formula	space group	system	functional	energy relative to the Pm order with 38% unlike pairs [meV/atom]
ordered Mg0.25Zn0.75O	No. 8	P3m1 ordered phase	PET-OMat-S (machine-learned potential)	1.499